DFT results

Compound  Space group  Case  Method  Remark  Calculated band-gap energy [eV]  experimental value
Ti3SbO2  P-3m1  at 6 GPa  HISS  -  0.0  -
Pt5MnSb  P4/mmm  same cell size and shape as MnCu5Sb  LDA  -  0.0  -
C9H5N  P-1  -  optB88-vdW  -  2.9  -
Cu5Al4  I4/mmm  -  GGA-PBEsol  -  0.0  -
C17H15NO4  P1  +2% biaxial strain parallel to (001), zero out-of-plane strain  HSE06+D3(BJ)  -  3.4  -
ilmenite-type nickel(II) titanate  -  -  PBEsol0  not the ground state  4.7  -
NbNO2F6  C2/m  at 0.5 GPa  DD-RSH-CAM  -  10.1  -
Pt6SiSb  P4/mmm  -  WC  -  0.0  -
Al2Fe5Cr  I4/mmm  uniaxial strain ε = -1.2% along [001]  PBEsol+DMFT  -  0.0  -
Cd2ZnMg3S4Se2  P1  -  evGW0@r2SCAN  -  3.8  -
barium thiosilicate (Ba2SiS4)  Ama2  same cell size and shape as Sr2SiS4  HSE06  -  4.0  -
RbFeO6I  P312  at 5 GPa  PBEsol+U  -  0.0  -
YScO3  Pnma  -3% uniaxial strain along [001]  evGW0@r2SCAN  doubtful: the step to a band edge, which was taken from another method's bands, may not hold here  7.2  YScO3 (phase not stated): band gap = 5.8 eV (film, co-sputtered on Ge)
8H-zinc sulphide  -  +2.4% biaxial strain parallel to (11-20), zero out-of-plane strain  LDA  -  1.7  unstrained ZnS (8H, P63mc): band gap = 3.83 eV
Ni2Te3  R-3  -  GGA-PBEsol  -  0.0  -
MoHfSi2C4  P3m1  -  HSE06  -  0.0  -